PBE predicts that Ba2 Pt1 (space group R-3m, #166) has a density of 5.68 g/cm³, a cohesive energy of 3.77 eV/atom and a states at Fermi level of 0.47 per eV per atom.

r2SCAN+U gives Mn1 O1 (space group Cmmm, #65) a density of 4.79 g/cm³ and an energy above competing phases of 48 meV/atom. Measurements on Mn1 O1 (manganosite, Fm-3m) find a density of 5.36 g/cm³ (specific gravity of mineral).